| Crystal | Theory | Shortest bond from adsorbate N to surface Ir [Å] | N-N bond length within the adsorbate [Å] | N-H bond length within the adsorbate [Å] |
|---|---|---|---|---|
| NHN adsorbed on the Ir(111) surface | rev-vdW-DF2 | 1.97 | 1.25 | 1.03 |